First-principles data

## CH3C(CH)CC(CH2)CH3* + O* → CH3C(CH)CC(CH)CH3* + OH* step on the (10-11) surface of Ru
r2SCAN+rVV10//rev-vdW-DF2 results
remark: not checked against measurements
ΔEr (each adsorbed species calculated separately): 0.12 eV

## CH3C(C)C(CH2)CH3(a) → CH3C(C)C(CH)CH3(a) + H(a) on the (110) face of CsCl-prototype RuSi terminated by both Ru and Si
optB88-vdW//rev-vdW-DF2 results
remark: not checked against measurements
ΔEr (each adsorbed species calculated separately): 0.49 eV

## amorphous SiO2 bearing 4.1 fluorine atoms per square nanometer, reaction SiMe3(NMe2) → SiMe3* + NMe2* (opening one of the surface's Si-O bonds; SiMe3(NMe2) = (dimethylamino)trimethylsilane), 1.45 nm² supercell
r2SCAN+rVV10 results
remark: not checked against measurements; one patch of a glass that a learned potential made; the slab has a lower form
reaction energy to the adsorbed products relative to the separated reactants (annealed surface): -1.21 eV

## elementary step CH3CH* + * → CH2CH* + H* on Rh(211)
RPBE//rev-vdW-DF2 results
remark: not checked against measurements
ΔEr (each adsorbed species calculated separately): -0.09 eV

## bond-breaking step that turns adsorbed Ti(NH2)Cl2 into adsorbed Ti(NH)Cl2 plus hydrogen adatom on N/Ti-terminated TiN(100)
RPBE//rev-vdW-DF2 results
remark: this method puts whole depositions too far uphill
ΔEr (each adsorbed species calculated separately): 0.34 eV

## F-terminated Si(100)-(2×1), one F per dimer atom, etch step (*Ge)2(*SiF)SiF → the surface without it + SiF2(g) (SiF2 leaving, with its neighbour's F; Ge in place of two of the site's Si neighbours), 1.18 nm² surface cell
rev-vdW-DF2//r2SCAN+rVV10 results
remark: r2SCAN+rVV10 missed its lab check on desorption; for the first to leave a perfect terrace
energy change of reaction through to fully separated products: 3.70 eV

## reaction C6H6* → cyclo[CCHCHCHCHCH]* + H* on Si-terminated hexagonal MoSi2(10-11)
RPBE//rev-vdW-DF2 results
remark: not checked against measurements
ΔEr (each adsorbed species calculated separately): -0.19 eV

## reaction W(Cp)* → W(cyclo[CCHCHCHCH])* + H* on W(110)
RPBE//rev-vdW-DF2 results
remark: this method puts whole depositions too far uphill
ΔEr (each adsorbed species calculated separately): 0.32 eV

## hydrogen-terminated Ge(111) surface, reaction SiH3(g) + H* → SiH4(g) (abstraction by a radical) at a surface Ge atom, 1.25 nm² surface cell
HSE06-D3(BJ)//r2SCAN+rVV10 results
remark: not checked against measurements
energy of reaction between isolated reactants and isolated products: -0.85 eV

## bare amorphous HfO2, reaction [C2H6N]* + MoO2Cl2 → Cl* + [C2H6N]MoO2Cl at a full inhibitor layer of (dimethylamino)trimethylsilane (bound by SiMe3(NMe2) → SiC3H9* + C2H6N*; 0.8 per nm²), 1.19 nm² cell
optB88-vdW//r2SCAN+rVV10 results
remark: not checked against measurements; one patch of a glass that a learned potential made
ΔE, separated reactants → separated products: -0.73 eV

## surface decomposition of SiCl3CH3* to SiCl2CH3* + Cl* on the Si termination of Mo3Si(110)
optB88-vdW//rev-vdW-DF2 results
remark: not checked against measurements
ΔEr (each adsorbed species calculated separately): -0.82 eV

## otherwise H-covered Si0.75Ge0.25(001)-2×1, strained to the lattice of Si (−1.0%), reaction Cl* + H* → HCl(g) (recombinative desorption) at the two atoms of one dimer (Ge-Cl and Ge-H), 2.36 nm² cell
HSE06-D3(BJ)//r2SCAN+rVV10 results
remark: not checked against measurements; one random arrangement of the alloy
net reaction energy to the desorbed, separated products: 2.15 eV
reaction energy ΔE before by-product desorption, products adsorbed: 1.81 eV
desorption energy E_des (gaseous product): 0.33 eV

## SiH2N(CH3)2(ads) → SiHN(CH3)2(ads) + H(ads) on Si-terminated RhSi(011) (MnP type, axes b < a < c)
rev-vdW-DF2 results
remark: not checked against measurements
ΔEr (each adsorbed species calculated separately): 0.06 eV

## the reaction CH3C(O)CC(CH3)O* → CH3C(C)O* + CH3CO* on Ir(111)
r2SCAN+rVV10//rev-vdW-DF2 results
remark: not checked against measurements
ΔEr (each adsorbed species calculated separately): -0.17 eV

## H atom transfer from adsorbed HN(CH3)2 to the Si-terminated (112) surface of tetragonal WSi2, leaving N(CH3)2*
r2SCAN+rVV10//rev-vdW-DF2 results
remark: not checked against measurements
ΔEr (each adsorbed species calculated separately): -0.47 eV

## glassy Hf2Si2O5N2, reaction Hf-N + NH3 → Hf-NH2 + H-N of one molecule with one Hf-N bond, scission of a representative 2.33 Å bond, with 6 O and 1 N around the attacked hafnium and 1 Si and 3 Hf around the leaving nitrogen, whose other bonds lie 90°, 101° and 114° from it
rev-vdW-DF2 on r2SCAN+rVV10 geometries results
remark: the same calculation in r2SCAN+rVV10 missed its lab check on reaction energies; a learned potential made the glass; other bonds change too; the search is unsure in glasses with a metal; includes a lasting rearrangement of the glass
ΔEr with respect to the isolated gas molecule and the empty glass host (exothermic if < 0): 0.49 eV

## the reaction SiC* → C* + Si* on Al-terminated Al3Ta(110)
rev-vdW-DF2 results
remark: not checked against measurements
ΔEr (each adsorbed species calculated separately): 1.28 eV

## SiClF* → SiCl* + F* on the Si-terminated C54-TiSi2(111) surface
r2SCAN+rVV10//rev-vdW-DF2 results
remark: not checked against measurements
ΔEr (each adsorbed species calculated separately): 0.41 eV

## on-surface decomposition Co(CH3C(O)CHC(CH2)O)* → Co* + CH3C(O)CHC(CH2)O* over Co/Si-terminated CoSi(100)
rev-vdW-DF2 results
remark: this method puts whole depositions too far uphill
ΔEr (each adsorbed species calculated separately): 0.41 eV

## otherwise clean Si(001)-2×1 with one C atom occupying the closest equivalent top site that is not bonded to the site, reaction Cl* + H* → HCl(g) (recombinative desorption) at neighbouring atoms of two dimers in one row (Si-Cl and Si-H), 2.36 nm² surface cell
rev-vdW-DF2//r2SCAN+rVV10 results
remark: not checked against measurements; a state with two lone dangling bonds may have a lower, spin-polarized form
net reaction energy to the desorbed, separated products: 2.38 eV

## CH3C(CH3)N* + O* → CH3C(CH2)N* + OH* step on the (110) surface of Mo
RPBE//rev-vdW-DF2 results
remark: not checked against measurements
ΔEr (each adsorbed species calculated separately): 0.62 eV

## hydroxylated (0001) surface of α-Al2O3 with a bridging OH density of 15.3 nm⁻², reaction O-H* + (O)2AlEt* → (O)3Al* + C2H6 (later ligand exchange; following O-H* + AlEt3 → O-AlEt2* + C2H6 and then O-H* + O-AlEt2* → (O)2AlEt* + C2H6; the grafted Al is bonded to one Al, two O and one OH of the surface), 1.37 nm² surface cell
rev-vdW-DF2//r2SCAN+rVV10 results
remark: not checked against measurements
net reaction energy to the desorbed, separated products: 1.64 eV
energy of reaction to the separated products, best of the sites examined: 1.31 eV

## the reaction CHC* → C2* + H* on Mo/N-terminated β-Mo2N(001)
optB88-vdW//rev-vdW-DF2 results
remark: not checked against measurements
ΔEr (each adsorbed species calculated separately): 0.14 eV

## 2×1 reconstruction of the Si0.5Ge0.5 (100) surface terminated with one hydrogen per dimerized atom, reaction Si-H* + Ge2H6 → Si-GeH2(GeH3)* + H2, 1.22 nm² supercell
HSE06-D3(BJ)//r2SCAN+rVV10 results
remark: not checked against measurements; one random arrangement of the alloy
adsorbed-product state energy with respect to the isolated reactants: -0.73 eV
ΔE, separated reactants → separated products: -0.66 eV
desorption energy E_des of the gas-phase product: 0.07 eV